Calculations on Cᵢ in α-Si₃N₄ [P31c] (each chemical potential set to the energy per atom of the pure element) with DFT-HSE06 (remark: a lower state may be missing; not checked against measurements) yield an E_form (EF at midgap) of 6.40 eV, a favoured charge state with the Fermi energy at the middle of the band gap of 0.00 e, an E_f(q = +2, EF = E_VBM) of 2.65 eV, an E_f(q = +1, EF = E_VBM) of 4.31 eV, an E_f(q = 0, EF = E_VBM) of 6.40 eV and an E_f(q = -1, EF = E_VBM) of 9.51 eV.
With RPBE//rev-vdW-DF2, we obtain for the decomposition of chemisorbed or physisorbed NH₂ to surface-bound NH and H on Al/Sc-terminated Al₃Sc(111) a reaction barrier measured from the adsorbed reactant of 1.08 eV.
With rev-vdW-DF2, we obtain for the deposition of NiSi(s) from Ni(PF₃)₄(g) and 1/3 Si₃H₈(g), releasing 4 PF₃(g) and 4/3 H₂(g) (remark: this method missed its lab check, putting depositions too far uphill) an electronic reaction energy ΔEr of 0.65 eV, a Gibbs free energy change at 200 °C for gaseous reactants and products each at 1 bar of -2.34 eV, a Gibbs free energy change at 300 °C for gaseous reactants and products each at 1 bar of -2.90 eV and a Gibbs free energy change at 400 °C for gaseous reactants and products each at 1 bar of -3.44 eV.
Calculations on scission of surface-bound CH₃C(C)C(C)CH into surface-bound CH₃CC and CHCC on Ru(101̄1) with r2SCAN+rVV10//rev-vdW-DF2 (remark: the same calculation in rev-vdW-DF2 missed its lab check) yield a reaction barrier measured from the adsorbed reactant of 0.83 eV.
Calculations on the gas-phase ion-pair formation e⁻ + GaMe(iBu) → GaMe⁺ + iBu⁻ + e⁻ with CCSD(T)//ωB97X-D3(BJ) (remark: not checked against measurements) yield a thermochemical threshold Eth(0 K) of 9.06 eV.
With rev-vdW-DF2, we obtain for the reaction PtCl2(CO)2(g) + 2/3 Si3H8(g) → PtSi(s) + SiCl2(g) + 2 CO(g) + 8/3 H2(g) (remark: this method missed its lab check, putting depositions too far uphill) an electronic reaction energy ΔEr of -0.68 eV, a Gibbs free energy change at 200 °C for gaseous reactants and products each at 1 bar of -3.25 eV, a Gibbs free energy change at 300 °C for gaseous reactants and products each at 1 bar of -3.74 eV and a Gibbs free energy change at 400 °C for gaseous reactants and products each at 1 bar of -4.22 eV.
Calculations on an In atom (bonded to 5 O; 3.89 Å from the defect) at an O vacancy (charge +2; the missing O was bonded to 3 In and 1 Zn; nearest metals Zn at 2.1 Å, In at 2.2 Å, In at 2.3 Å, In at 2.3 Å and Ga at 3.4 Å) in amorphous phase of In-Ga-Zn-O with 10:1:1 cation stoichiometry with DFT-r2SCAN (remark: such values missed their lab check, which had only other elements; a learned potential made the glass) yield a ¹¹⁵In C_Q of -315 MHz and an electric field gradient asymmetry parameter of 0.63.
Calculations on the gas-phase dissociative electron attachment e⁻ + SiH3(iPr) → SiH3⁻ + iPr with PBE0-D3(BJ)//ωB97X-D3(BJ) (remark: not checked against measurements) yield a thermochemical threshold Eth(0 K) of 1.92 eV.